Q: What does r2SCAN on r2SCAN+rVV10 geometries give for an unsupported (-111) nanosheet comprising 6 cationic layers of m-ZrO2 (P21/c) (Zr-site Zn doping in the outermost metal layer, 1 Zn and 1 vacant O site per 44 Å² of film, uncapped) (remark: the same calculation in r2SCAN+rVV10 missed its lab check)?
A: The ΔE_seg from the slab center, negative if favorable is -1.724 eV per Zn.